DFT results

crystal, symmetry, case, theory, small-strain shear modulus [GPa]
Cu₃Sn, "Pmmn, No. 59", "Strukturbericht D0_a, b < c < a setting, shearing along [100] on (010), other stresses held at zero", DFT-r2SCAN, 62